Calculated properties

Crystal, System, Theory, Remark, (+3/+2) charge transition level above the VBM of amorphous In3GaZn2O8 [eV]
near-interface C_O plus H in an a-Al2O3/a-In3GaZn2O8 stack, "in the amorphous In3GaZn2O8, 2.3 Å away from interface 1", DFT-r2SCAN, one site in one model; one charge is only metastable; includes a wider rearrangement of the stack; its depth differs with its charge; the same calculation in HSE06 missed its lab check, 3.18